Calculated properties

| Formula | Symmetry | Method | Calculated band gap [eV] |
|---|---|---|---|
| AsSAt | P21/c | r²SCAN+rVV10 | 1.7 |